Computed values

| Compound | Space group | System | Method | Strongest infrared line between 50 and 200 cm⁻¹ [cm⁻¹] | Strength of the strongest infrared line between 50 and 200 cm⁻¹ [km/mol per formula unit] | Strength per volume of all the infrared lines between 50 and 200 cm⁻¹ [km/mol per Å³] | Share of the strongest infrared line between 50 and 200 cm⁻¹ in the strength of all [%] | Highest vibration at Γ, without the longitudinal shift [cm⁻¹] |
|---|---|---|---|---|---|---|---|---|
| KC2O2N5 | #14 | window: 50 200 | r2SCAN | 147 | 66 | 1.37 | 2 | 1642 |